formula & system & theory & remark & defect level (+1/0) above E$_{V}$ of a-InGa$_{3}$Zn$_{2}$O$_{8}$ [eV] & defect level (0/-1) above E$_{V}$ of a-InGa$_{3}$Zn$_{2}$O$_{8}$ [eV] \\
\hline
N substituting for O near the a-HfO$_{2}$/a-InGa$_{3}$Zn$_{2}$O$_{8}$ interface & at a depth of 6.4 Å in amorphous InGa$_{3}$Zn$_{2}$O$_{8}$ from interface 1 & r²SCAN & one site in one model; the glass itself may hold the carrier; the same calculation in HSE06 missed its lab check & 0.55 & 0.98 \\